{"formula": "amorphous indium gallium zinc oxide with an atomic ratio of In:Ga:Zn = 1:3:2", "case": "96 O atoms, quenched, defect-free, sample ID 6", "xc": "r2SCAN with semicore states", "remark": "such values missed their lab check; a learned potential made the glass", "absolute oxygen-17 quadrupolar coupling C_Q averaged over all oxygen atoms [MHz]": 4.15, "mean absolute ¹⁷O quadrupolar coupling constant C_Q over the 59 sites coordinated by 3 metal atoms [MHz]": 4.92, "mean absolute ¹⁷O quadrupolar coupling constant C_Q over the 37 sites coordinated by 4 metal atoms [MHz]": 2.91}
{"formula": "a-InGaZnO4 (cooling rate 3 K/ps)", "case": "defect-free", "xc": "HSE06 on r2SCAN geometries", "remark": "such values missed their lab check; a learned potential made the glass", "¹⁷O C_Q magnitude averaged over sites and over 8 quenched models [MHz]": 3.79, "mean absolute ¹⁷O quadrupolar coupling constant C_Q (minimum of 8 quenched samples) [MHz]": 3.47, "mean ¹⁷O QCC magnitude (C_Q, highest of 8 quenched configurations) [MHz]": 4.00, "1σ sample-to-sample spread in the mean absolute ¹⁷O quadrupolar coupling constant C_Q across 8 quenched samples [MHz]": 0.16, "average absolute ⁶⁷Zn quadrupole coupling constant C_Q over 8 quenched models [MHz]": 22.2, "lowest average absolute ⁶⁷Zn quadrupole coupling constant C_Q of 8 quenched models [MHz]": 21.3}